Simulation summary

HfTiN2 (R-3m), (10-14) surface by r²SCAN => adsorption energy of intact H2O (r²SCAN) -0.73 eV
TbPt2In (P63/mmc), (10-12) surface by r²SCAN => adsorption energy of intact H2O (r²SCAN) -1.03 eV
BaPdIn2Sn (I4mm), (112) face by r²SCAN => adsorption energy of intact H2O (r²SCAN) -0.66 eV
Nd6RhTe5 (C2/m), (10-1) face by r²SCAN => adsorption energy of intact H2O (r²SCAN) -0.82 eV
La4InTe3 (I4/mmm), (001) surface by r²SCAN => adsorption energy of intact H2O (r²SCAN) -0.76 eV
Nb3Be3Ga2 (Cmcm), (010) face by r²SCAN => adsorption energy of intact H2O (r²SCAN) -0.82 eV
RuBe3 (I4/mmm), (112) face by r²SCAN => adsorption energy of intact H2O (r²SCAN) -0.54 eV
anti-CdI2-type Ta2C, (01-11) face by r²SCAN => adsorption energy of intact H2O (r²SCAN) -0.85 eV
MgAg4In (C2/m), (100) face by r²SCAN => adsorption energy of intact H2O (r²SCAN) -0.69 eV
La5Sb3 (P63/mcm), (0001) surface by r²SCAN => adsorption energy of intact H2O (r²SCAN) -0.81 eV
TiCoSi (Pnma), (210) face by r²SCAN => adsorption energy of intact H2O (r²SCAN) -1.03 eV
TaPd2Cu (Pmmn), (001) face by r²SCAN => adsorption energy of intact H2O (r²SCAN) -0.72 eV
CaMg3Al8 (P3m1), (0001) surface by r²SCAN => adsorption energy of intact H2O (r²SCAN) -0.78 eV
Ca2Fe2Ni15 (R-3m), (10-11) face by r²SCAN => adsorption energy of intact H2O (r²SCAN) -0.87 eV
UNiGe (Pnma), (101) face by r²SCAN => adsorption energy of intact H2O (r²SCAN) -0.80 eV
TiV2N (P4/nmm), (001) face by r²SCAN => adsorption energy of intact H2O (r²SCAN) -0.60 eV
Ta2Mo3 (I4/mmm), (110) face by r²SCAN => adsorption energy of intact H2O (r²SCAN) -0.68 eV
HfCoGa (P-62m), (11-21) surface by r²SCAN => adsorption energy of intact H2O (r²SCAN) -1.13 eV
ErMnSi (Pnma), (101) face by r²SCAN => adsorption energy of intact H2O (r²SCAN) -1.02 eV
Sc2Fe3Al (P63/mmc), (0001) face by r²SCAN => adsorption energy of intact H2O (r²SCAN) -1.02 eV
Sm2BiO2 (I4/mmm), (103) face by r²SCAN => adsorption energy of intact H2O (r²SCAN) -0.91 eV
HfCuSiAs (P4/nmm), (112) face by r²SCAN => adsorption energy of intact H2O (r²SCAN) -1.05 eV
Li3Zn2Ga9 (Immm), (001) face by r²SCAN => adsorption energy of intact H2O (r²SCAN) -0.71 eV
Hf4N3 (R3m), (10-11) surface by r²SCAN => adsorption energy of intact H2O (r²SCAN) -1.17 eV
Nb4Ru (C2/m), (40-1) face by r²SCAN => adsorption energy of intact H2O (r²SCAN) -0.76 eV
Cu5Au4 (I4/mmm), (110) face by r²SCAN => adsorption energy of intact H2O (r²SCAN) -0.38 eV
LiNi2Ru2CuSi2 (P-4m2), (112) surface by r²SCAN => adsorption energy of intact H2O (r²SCAN) -0.78 eV
beta-Pd2As, (11-21) face by r²SCAN => adsorption energy of intact H2O (r²SCAN) -0.31 eV
KCu9Si4 (I4/mcm), (001) face by r²SCAN => adsorption energy of intact H2O (r²SCAN) -0.51 eV
HfTa2C2 (Immm), (103) face by r²SCAN => adsorption energy of intact H2O (r²SCAN) -0.75 eV
VPd5 (Cmmm), (010) face by r²SCAN => adsorption energy of intact H2O (r²SCAN) -0.34 eV
UCoSn (P-62m), (11-21) face by r²SCAN => adsorption energy of intact H2O (r²SCAN) -0.77 eV